A freestanding 2.88-nm-thick (101)-oriented thin film of Al3Ti (I4/mmm) (D0_22, 33-layer slab, both surfaces Al-terminated, cleavage plane 0.87 Å above the next Al plane, T = 300 K, transport along [010], atomic-sphere projection) was studied in r2SCAN, where its share of the ballistic conductance carried by surface states (over 75% of their weight within 5 Å of the surface) equals 1 %.